crystal & space group & theory & calculated least direct gap with spin-orbit coupling [eV] \\
\hline
rhombohedral CsPb(HF2)3 & R-3 & r2SCAN & 4.94 \\